DFT results

P substituting for Si at the (011) twin boundary in C54 TiSi2 (most stable site, one solute atom per 1.13 nm², with a the shortest axis and c the longest) was studied in DFT (r2SCAN), where its shortest P-Si distance from the solute equals 2.46 Å, its shortest P-Ti distance from the solute equals 2.50 Å, its Bader charge of the P solute equals -1.19 e and its Voronoi volume of the P solute equals 14.2 Å³.
Within DFT (r2SCAN), P substituting for W at the (211) twin boundary in C11b WSi2 (most stable site, one solute atom per 0.85 nm²) is found to have a shortest P-Si distance from the solute of 2.22 Å, a shortest P-W distance from the solute of 2.54 Å, a Bader charge of the P solute of -1.22 e and a Voronoi volume of the P solute of 15.1 Å³.